First-principles data

monoclinic terbium oxide hydroxide, (001) face, O termination above H, from the bulk band edges
functional: DFT-HSE06
remark: 4f levels left out
ionization potential: 5.57 eV

NaCaSiO$_3$(OH) in P2$_1$, H monovacancy (V$_{\mathrm{H}}$)
functional: r2SCAN with HSE06 band edges
zero phonon line (electron capture at charge 0): 4.75 eV
relaxation energy (electron capture at charge 0): 1.45 eV
mean phonon energy (electron capture at charge 0): 71 meV
lower bound on the Huang Rhys factor (electron capture at charge 0): 20.5
classical barrier to nonradiative capture (electron capture at charge 0): 1.88 eV
emission peak if radiative (electron capture at charge 0): 3.30 eV

YMgAlSe4 in Imma, Mg on Al's site
functional: r2SCAN+rVV10 with HSE06 band edges
unpaired electrons (charge +2): 1
unpaired electrons (charge +1): 0.00
unpaired electrons (charge -1): 0.00

Nb$_2$SiTe$_4$ in P2$_1$/c, Te-site Se (Se$_{\mathrm{Te}}$), 4e site at (0.12, 0.73, 0.88), most favorable growth conditions for the defect
functional: r2SCAN+rVV10 with HSE06 band edges
formation energy with Fermi level in mid gap: 0.07 eV

Y$_2$Mo$_3$O$_{12}$ (yttrium molybdate) in Pba2, (001) face, O termination above Mo and O and, on the other side, O termination above Mo and 2 O
functional: DFT-r2SCAN
mean surface energy: 0.59 J/m²
filled surface states above valence top: 0.35 eV
mean tensile surface stress averaged over directions: 1.3 N/m

Y$_3$Ag$_2$Al$_7$ in R-3m, (01-12) face, AgAl$_2$ termination above Y
functional: DFT-r2SCAN
surface energy: 1.30 J/m²

Sr$_7$GeN$_6$ in Pbcn, interstitial Sr (Sr$_{\mathrm{i}}$)
functional: r2SCAN with HSE06 band edges
remark: further charges may be stable
transition level above valence band (+2/+1): 2.10 eV
transition level below conduction band (+2/+1): 0.05 eV
transition level above valence band (+1/0): 2.14 eV
transition level below conduction band (+1/0): 0.01 eV

NaBe4SbO7 in P63mc, (10-10) surface, ending in half a plane of O over NaBeSbO
functional: DFT-r2SCAN
calculated gap at face: 2.24 eV

YSi in Pnma, (210) surface, ending in Si over Y
functional: DFT-r2SCAN
surface energy: 1.17 J/m²

CaMg3SiN4 in I41/a, Ca vacancy, in the growth that favours it most
functional: r2SCAN with HSE06 band edges
remark: further charges may be stable
formation energy with Fermi level in mid gap: 2.31 eV

pseudowollastonite-type SrGeO3 in C2/c
functional: DFT-r2SCAN
nearest neighbours (Ge–O): 1.71 Å
nearest neighbours (Sr–O): 2.45 Å

monoclinic zirconium oxide, diffusion of the F$_{\mathrm{O}}$-V$_{\mathrm{O}}$ complex, 3+ charge state
functional: CCSD(T) embedded in RPA+
remark: The guest and the vacancy have formal charges of one sign, so they may repel, and be kept together only by the definition; this method missed its lab check
migration barrier (within the (1 0 0) plane): 1.30 eV

beta-Ga2O3 in C2/m, F on O's site next to N on O's site
functional: DFT-r2SCAN
binding energy (positive if they attract) (F_O(+1) + N_O(+1) → F_O–N_O(+2)): -0.35 eV
binding energy (positive if they attract) (F_O(+1) + N_O(0) → F_O–N_O(+1)): 0.06 eV
binding energy (positive if they attract) (F_O(+1) + N_O(-1) → F_O–N_O(0)): 0.72 eV

Ga4Sb3As in P-43m, neutral Ga vacancy, Ga-rich
functional: r2SCAN+rVV10
defect formation energy: 2.11 eV

Bi3InO6 in R-3, self-trapped hole
functional: DFT-r2SCAN
trapping energy: 0.47 eV
level above valence band: 1.16 eV
distortion energy: 0.69 eV
hopping barrier: 0.11 eV

vacancy-ordered double perovskite caesium hexachloroplatinate in Fm-3m, (331) face, 2 Cl termination above CsCl
functional: r2SCAN+rVV10
filled surface states above valence top: 0.29 eV
tensile surface stress averaged over directions: 0.1 N/m